Simulation summary

* amorphous InGaZnO4 of low density (5.24 g/cm³), Zn atom (bonded to 3 O; to 4 O without the defect; 1.60 Å from the defect) at an O vacancy with one H 3.1 Å away (charge -1; as H on metal; the missing O was bonded to 1 In, 2 Ga and 1 Zn; the metals nearest to the vacant site are Zn at 1.6 Å, In at 2.0 Å, Ga at 2.3 Å, In at 3.2 Å and Ga at 3.4 Å): HSE06 on r2SCAN geometries (remark: such values missed their lab check; a learned potential made the glass; it may ionize in a larger cell; metals trap two of the electrons, and in HSE06 such forms are almost never as stable as charge +1) nuclear quadrupole coupling constant C_Q of ⁶⁷Zn 17.8 MHz
* interstitial O in amorphous In-Ga oxide (In:Ga = 1:1), at a site where it rests at charge 0 as a peroxide ion, with O bonded to Ga at 1.89 Å, In at 2.21 Å, and O bonded to In at 2.15 Å, Ga at 2.27 Å, In at 2.37 Å: DFT (r2SCAN) (remark: a learned potential made the glass; not checked against measurements, and a related check on crystals missed; the RPA puts such levels lower in energy; one site in one model) transition level (0/2-) below E_c 1.06 eV
* the second transition state in the aqueous cleavage of the Si-O bond of SiF3-OSi(OH)3 (a cluster model of SiO2) by water, 4 further explicit waters, in pure water, associative path; at this point: H transfer: ωB97M-V/SMD//B3LYP-D4 WBI(Si–O_leaving) 0.68, partial charge on the central Si from IAO population analysis 2.03 e, IAO atomic charge on the departing O atom -1.03 e
* Os2Al3 (I4/mmm), free-standing 0.36 nm thick (101) film, 6 atomic layers, both faces Al-terminated and cut 0.59 Å above the next Al layer, 300 K, current along [1-1-1]: PBEsol on rescaled r2SCAN geometries (remark: not checked against measurements) ballistic conductance divided by width (G_b/W) 1.31 G₀/nm, conductance per unit cross-section in the ballistic limit 0.279 ×10¹⁵ S/m², ratio of ballistic conductance per cross-sectional area to that of the bulk 0.900, conductivity ratio σ/σ_bulk assuming equal, constant relaxation times 0.517
* Ta on the Si site at the (114)[1-10] symmetric tilt grain boundary in C11b WSi2, one impurity atom per 0.82 nm²: RPBE (remark: not checked against measurements; the fracture surfaces are metastable) Rice-Wang change in cleavage work per impurity atom (negative when embrittling), impurity at its minimum-energy site on either cleaved surface -0.17 eV
* C interstitial (C_i) near the interface, nitrided SiO2 on 4H-SiC polar faces, 1.2 Å into the amorphous SiO2 from interface 1, the Si face, (0001), of 4H-SiC against nitrided SiO2, bonded to 1 C + 1 H at charge +2, bonded to 1 C + 1 H + 2 Si at charge -2: TASK (remark: one site in one model; the defect moves or rebonds away from this site; not converged with the cell's size; the same calculation in HSE06 missed its lab check) Hubbard U of the defect level, U_eff, with q = +1 as the middle charge state 0.11 eV
* hafnium diboride (P6/mmm), O at a vacancy trap on the B sublattice, O coordinated by 1 B: r2SCAN+rVV10 on rescaled r2SCAN geometries (remark: not checked against measurements) interstitial O–vacancy binding energy without zero-point correction (positive = attractive) 2.96 eV, trapping energy of interstitial oxygen at the vacancy (positive if trapping is favourable, including r2SCAN zero-point energy) 3.00 eV
* H-passivated Si(100)-2×1 surface made up of H–Si–Si–H dimers, band of the rock of CH3 bonded to N (mixed with the antisymmetric deformation of CH3 bonded to N; the highest in wavenumber of 3 such; one mode per cell) at the reacting site after the step Si-H* + Mo(NtBu)2(NMe2)2 → Si-Mo(NtBu)2(NMe2)* + HNMe2, in-plane cell area of 1.2 nm²: rev-vdW-DF2 (remark: the product may have lower forms) harmonic vibrational wavenumber ν̃ 1230 cm^-1
* aluminum nitride, complex formed by a C dopant on a N site and a Ge dopant on an Al site (C_N–Ge_Al), charge +1, spin 1/2, about Cs symmetry, nucleus: Al with 3 N at 1.86 to 1.88 Å and 1 C at 2.10 Å, 2.1 Å from the atom with the most spin: DD-PBE0 on HSE06 geometries (remark: the isotropic part lacks core polarization) a_iso(²⁷Al) 13.7 MHz, b(²⁷Al) = (A_∥ − A_iso)/2 15.8 MHz
* reaction Ti(CH3)2Cp2(g) + 10 SiH2Cl2(g) → TiSi(s) + CpH(g) + 2 SiHCl3(g) + 7 SiCl2(g) + 7 CH4(g): ωB97M(2) with measured sublimation enthalpies and rev-vdW-DF2's formation energy of the solid (remark: the same calculation in ωB97M-V missed its lab check) Δ_rH(298 K) 4.02 eV
* bare RuAl (110) substrate, C atom (in C2H5N; bonded to 3 H and N) of reacted Ta(NMe2)5 (split into C8H24N4Ta (on Al and Ru), C2H5N (on Al and Ru) and H (on Ru)), surface concentration Γ = 1.00 nm⁻²: PBEsol ΔSCF on r2SCAN+rVV10 geometries (remark: not checked against measurements; other products may be lower) C 1s binding energy plus the adsorbate-free surface's work function, minus the 1s binding energy of C bonded to 3 H and N in gas-phase Ta(NMe2)5 -0.13 eV
* α-alumina (R-3c), complex formed by a Hf dopant on an Al site and a Zn dopant on an Al site (Hf_Al–Zn_Al), charge +1, spin 1/2, about C1 symmetry, nucleus: O with 3 Al at 1.82 to 1.94 Å and 1 Zn at 1.92 Å, 3.09 Å from the atom with the most spin: r2SCAN on HSE06 geometries (remark: HSE06, which gave the structure, may spread the hole too far; in a test radical the isotropic part was over 25% off the all-electron value) a_iso(¹⁷O) -8.30 MHz, anisotropic part b of the ¹⁷O hyperfine interaction (A∥ = a_iso + 2b) -11.1 MHz
* C at an interstitial site near the interface between (0001)-oriented 4H-SiC and its Al2O3 overlayer, 0.6 Å deep in amorphous Al2O3, counted from interface 2 (C face (000-1) of 4H-SiC), coordinated by 1 C and 1 O at charge +2, by 1 Al, 1 C and 1 O at charge -4: hybrid DFT (HSE06) (remark: one site in one model; a metastable level; includes a wider rearrangement of the stack; not converged with the cell's size; this method missed its lab check; includes rebonding) total mass-weighted displacement, -1/-2 21.1 amu^½ Å
* bare anatase-phase TiO2 (101) substrate, Cl atom (bonded to Si; one of 5 alike) of intact adsorbed Si2Cl6, surface concentration Γ = 0.86 nm⁻²: r2SCAN ΔSCF on r2SCAN+rVV10 geometries (remark: its lab check passed, but had no case like this; at best metastable, as a reacted form is lower) BE(Cl 2p3/2) relative to E_vac of the surface prior to adsorption (single-line experimental calibration) 205.87 eV
* N vacancy near the interface of Si3N4 on polar Al0.25Ga0.75N surfaces, d = 5.9 Å from interface 2 into Al0.25Ga0.75N, (000-1) N-face of Al0.25Ga0.75N abutting Si3N4, NN: 2 Al + 2 Ga: hybrid DFT (HSE06) (remark: one site in one model; this method missed its lab check) Hubbard U of the defect level, U_eff, with q = 0 as the middle charge state 0.20 eV
* Mg-for-Hf substitution at the (100)-plane 180° ferroelectric domain wall in o-phase (Pca2_1) HfO2, opposite tetragonal pattern on the two sides of the wall, polar layers matched, in the -2 charge state, at (0, 0, 0) of the non-polar parent cell, 51 Å² wall area per defect: LDA on r2SCAN+rVV10 geometries (remark: not checked against measurements; uncorrected for its images' field, which can attract the wall) defect binding energy at the domain wall, where positive values favour binding 0.319 eV, magnitude of ΔE between the domains on either side of the wall 0.001 eV
* HfZrO4 (Pc), Mg on Hf's site next to Ta on Hf's site, polar orthorhombic phase, Hf and Zr in alternate (001) planes, charge 0, spin 1/2, about C1 symmetry, nucleus: Mg with 6 O at 2.08 to 2.29 Å, part of the defect, 2.1 Å from the atom with the most spin: PBEsol on HSE06 geometries (remark: the isotropic part lacks core polarization) A_iso(²⁵Mg) 2.58 MHz, anisotropic ²⁵Mg hyperfine coupling constant b (A∥ = a + 2b) -0.19 MHz
* polar orthorhombic (Pca21) HfO2 with N on 3.12% of the anion sites and H on 3.12% of the anion sites, stress-free, Hf32O60N2H2 cell, uniform polarization reversal through the tetragonal structure: DFT (r2SCAN) (remark: not checked against measurements) polarization reversal barrier 79.6 meV per formula unit, E_reversed − E_initial (dopants fixed in place) 14.7 meV per formula unit, spontaneous polarization P_s (half the switched charge along c) 49.0 μC/cm²
* aluminum antimonide, Rh dopant on an Al site (Rh_Al): r2SCAN+rVV10 with HSE06 band edges ZPL (h⁺ capture at q = -1) 0.94 eV, structural relaxation energy after a defect of charge -1 captures a hole 0.14 eV, mean phonon energy ħω for hole capture at q = -1 24 meV, lower bound to the Huang-Rhys S factor for hole capture at a centre in charge state -1 5.7, classical activation energy for non-radiative capture of a hole by the defect with charge -1 1.19 eV, photoluminescence linewidth at 300 K for recombination of a valence-band hole with the defect in charge state -1 0.20 eV
* surface reaction H2O_ads → OH_ads + H_ads on Ru(0001) with 11.8 × 10¹⁴ cm⁻² of preadsorbed F, in-plane cell area 1.02 nm²: optB88-vdW//rev-vdW-DF2 (remark: the same calculation in rev-vdW-DF2 missed its lab check on clean surfaces' barriers; the barrier may be too high, as the path starts above the reactants' lowest state) activation energy from the adsorbed reactant 2.40 eV, reverse activation energy relative to the separately adsorbed products 0.75 eV, E_TS − E(gas-phase reactant) 0.93 eV, TS energy shift, covered minus clean surface, gas-referenced 0.70 eV
* Hf-site In near the a-HfO2/a-InGa3Zn2O8 interface, 0.6 Å from interface 2 in a-HfO2, coordinated by 6 O: HISS (remark: one site in one model; includes a wider rearrangement of the stack; involves a charge at which the stack's own anions bond to each other; not converged with the cell's size; the same calculation in HSE06 missed its lab check) (+1/-1) charge transition level above the VBM of amorphous InGa3Zn2O8 2.16 eV
* gas-phase ligand exchange between Ir(CH3)3F3 and Al(CH3)3 to form Ir(CH3)4F2 and Al(CH3)2F: PW6B95-D3(BJ)//ωB97X-D3(BJ) (remark: not checked against measurements; strong spin-orbit coupling is left out) Δ_rH(298 K) -157.5 kJ mol⁻¹
* a-InGaZnO (In:Ga:Zn = 2:3:1), O atom (bonded to 2 In and 1 Ga; 2.93 Å from the defect) at an O vacancy holding two H (charge 0; as two H on metals; the missing O was bonded to 1 In and 2 Ga; nearest metals Ga at 2.0 Å, In at 2.1 Å, Ga at 2.5 Å, In at 3.0 Å and Ga at 3.4 Å): LAK on r2SCAN geometries (remark: such values missed their lab check; a learned potential made the glass) ¹⁷O C_Q 4.50 MHz
* [Cu(C6H5N3)2(H2O)4]²⁺(aq) + e⁻ ⇌ [Cu(C6H5N3)2(H2O)]⁺(aq) + 3 H2O, ligand, in any protonation state: benzotriazole: PBE0-D3(BJ)/SMD//B3LYP-D4 with no outer waters and a literature proton hydration energy (remark: the same calculation in ωB97M-V/SMD missed its lab check; the method's mean absolute error on like measurements is 0.38 V) standard reduction potential E° versus the standard hydrogen electrode 0.76 V